DFT results

formation of the neutral complex [VO(C3H2O4)(H2O)3] from [VO(H2O)5]²⁺ and C3H2O4²⁻ with release of 2 H2O in aqueous solution, ligand, in any protonation state: malonate
functional: ωB97M-V/C-PCM//B3LYP-D4 with no outer waters
remark: the same calculation in ωB97M-V/SMD missed its lab check
common logarithm of the equilibrium binding constant at 25 °C: 33.3

stepwise complex formation reaction [HfCl2(H2O)5]²⁺ + Cl⁻ ⇌ [HfCl3(H2O)4]⁺ + H2O in aqueous medium
functional: r²SCAN-D4/SMD//B3LYP-D4 with 12 explicit outer waters
remark: the same calculation in ωB97M-V/SMD missed its lab check; the method's mean absolute error on like measurements is 2.9 log units
common logarithm of the equilibrium binding constant at 25 °C: -3.8

reaction [Au(C3H3O4)(OH)(H2O)2]⁺ + C3H2O4²⁻ ⇌ [Au(C3H2O4)2]⁻ + 3 H2O in aqueous solution, ligand, in any protonation state: malonate
functional: PBE0-D3(BJ)/SMD//B3LYP-D4 with 12 explicit outer waters
remark: the same calculation in ωB97M-V/SMD missed its lab check; the method's mean absolute error on like measurements is 3.3 log units
common logarithm of the equilibrium binding constant at 25 °C: 6.7

the aqueous equilibrium [Co(CH2N5)(H2O)5]²⁺ + CH2N5⁻ ⇌ [Co(CH2N5)(CH3N5)(OH)(H2O)3]⁺ + H2O, ligand, in any protonation state: 5-aminotetrazolate
functional: PBE0-D3(BJ)/SMD//B3LYP-D4 with no outer waters
remark: the same calculation in ωB97M-V/SMD missed its lab check; the method's mean absolute error on like measurements is 10.0 log units; a ligand is largely a radical, so the oxidation state is only formal
common logarithm of the equilibrium binding constant at 25 °C: 4.8

the aqueous equilibrium [Hg(C3H4N2)(H2O)5]²⁺ + C3H4N2 ⇌ [Hg(C3H4N2)2(H2O)2]²⁺ + 3 H2O, ligand, in any protonation state: pyrazole
functional: ωB97M-V/SMD//B3LYP-D4 with 12 explicit outer waters
remark: this method missed its lab check; the method's mean absolute error on like measurements is 2.5 log units
common logarithm of the equilibrium binding constant at 25 °C: 6.0
standard free energy of reaction (ΔG°_r, 25 °C): -34.3 kJ mol⁻¹

reaction of [Ag(C2H7NO)(H2O)]⁺ with C2H7NO in water to give [Ag(C2H7NO)2]⁺ and H2O, ligand, in any protonation state: ethanolamine
functional: r²SCAN-D4/SMD//B3LYP-D4 with no outer waters
remark: the same calculation in ωB97M-V/SMD missed its lab check; the method's mean absolute error on like measurements is 10.1 log units
common logarithm of the equilibrium binding constant at 25 °C: 7.1

aqueous complexation reaction [Rh(H2O)6]3+ + NH2OH = [Rh(NH2OH)(H2O)5]3+ + H2O, ligand, in any protonation state: hydroxylamine
functional: r²SCAN-D4/SMD//B3LYP-D4 with 12 explicit outer waters
remark: the same calculation in ωB97M-V/SMD missed its lab check; the method's mean absolute error on like measurements is 2.9 log units
common logarithm of the equilibrium binding constant at 25 °C: 11.1

the aqueous equilibrium [Ba(H2O)9]²⁺ + HO2⁻ ⇌ [Ba(HO2)(H2O)8]⁺ + H2O, ligand, in any protonation state: peroxide
functional: ωB97M-V/C-PCM//B3LYP-D4 with no outer waters
remark: the same calculation in ωB97M-V/SMD missed its lab check
common logarithm of the equilibrium binding constant at 25 °C: 9.7

aqueous complexation of [V(H2O)6]³⁺ with the dianion C3H2O4²⁻ yielding [V(C3H2O4)(H2O)4]⁺ plus 2 H2O, ligand, in any protonation state: malonate
functional: ωB97M-V/SMD//B3LYP-D4 with 12 explicit outer waters
remark: this method missed its lab check; the method's mean absolute error on like measurements is 2.5 log units
common logarithm of the equilibrium binding constant at 25 °C: 8.8
standard free energy of reaction (ΔG°_r, 25 °C): -50.2 kJ mol⁻¹

aqueous-phase ligand substitution step [Sn(H2O)5]²⁺ + NH2OH ⇄ [Sn(NH2OH)(H2O)4]²⁺ + H2O, ligand, in any protonation state: hydroxylamine
functional: PBE0-D3(BJ)/SMD//B3LYP-D4 with 12 explicit outer waters
remark: the same calculation in ωB97M-V/SMD missed its lab check; the method's mean absolute error on like measurements is 3.3 log units
common logarithm of the equilibrium binding constant at 25 °C: -0.1

[Hg(H2O)6]²⁺ + C10H12N2O8⁴⁻ ⇌ [Hg(C10H12N2O8)(H2O)]²⁻ + 5 H2O (aq), ligand, in any protonation state: ethylenediaminetetraacetate
functional: ωB97M-V/SMD//B3LYP-D4 with 12 explicit outer waters
remark: this method missed its lab check; the method's mean absolute error on like measurements is 2.5 log units
common logarithm of the equilibrium binding constant at 25 °C: 34.2
standard free energy of reaction (ΔG°_r, 25 °C): -195.1 kJ mol⁻¹

aqueous equilibrium [Ce(C2H5NO2)(OH)(H2O)5]³⁺ + C2H4NO2⁻ ⇌ [Ce(C2H5NO2)2(OH)2(H2O)4]²⁺, ligand, in any protonation state: glycinate
functional: ωB97M-V/C-PCM//B3LYP-D4 with no outer waters
remark: the same calculation in ωB97M-V/SMD missed its lab check
common logarithm of the equilibrium binding constant at 25 °C: 23.2

the aqueous equilibrium [Ti(H2O)6]³⁺ + C6H5O7³⁻ ⇌ [Ti(C6H6O7)(OH)(H2O)2] + 3 H2O, ligand, in any protonation state: citrate
functional: r²SCAN-D4/SMD//B3LYP-D4 with 12 explicit outer waters
remark: the same calculation in ωB97M-V/SMD missed its lab check; the method's mean absolute error on like measurements is 2.9 log units
common logarithm of the equilibrium binding constant at 25 °C: 18.1

the aqueous equilibrium [Sc(C2H5NO2)(OH)(H2O)4]²⁺ + C2H4NO2⁻ ⇌ [Sc(C2H4NO2)2(H2O)3]⁺ + 2 H2O, ligand, in any protonation state: glycinate
functional: ωB97M-V/C-PCM//B3LYP-D4 with no outer waters
remark: the same calculation in ωB97M-V/SMD missed its lab check
common logarithm of the equilibrium binding constant at 25 °C: 14.6

the aqueous equilibrium [Co(H2O)6]²⁺ + C4H5NO4²⁻ ⇌ [Co(C4H5NO4)(H2O)3] + 3 H2O, ligand, in any protonation state: L-aspartate
functional: LC-ωPBE-D3(BJ)/SMD//B3LYP-D4 with no outer waters
remark: the same calculation in ωB97M-V/SMD missed its lab check; the method's mean absolute error on like measurements is 10.4 log units
common logarithm of the equilibrium binding constant at 25 °C: 22.3

aqueous equilibrium [Cr(SO4)(H2O)5]⁺ + SO4²⁻ ⇌ [Cr(SO4)2(H2O)4]⁻ + H2O, ligand, in any protonation state: sulfate
functional: LC-ωPBE-D3(BJ)/SMD//B3LYP-D4 with no outer waters
remark: the same calculation in ωB97M-V/SMD missed its lab check; the method's mean absolute error on like measurements is 10.4 log units
common logarithm of the equilibrium binding constant at 25 °C: 14.5